When solid Mn(hfac)2(C3H6O)2 (C3H6O has SMILES CC(C)=O) (molecular crystal, space group Cc, an ordered model of a disordered crystal) is calculated with rev-vdW-DF2, the Mn-O bond length (avg.) is 2.146 Å, the closest approach of fluorine atoms in different molecules is 2.65 Å, the shortest intermolecular O···H distance is 2.52 Å, the shortest intermolecular F···H distance is 2.51 Å and the shortest intermolecular Mn···F distance is 4.25 Å.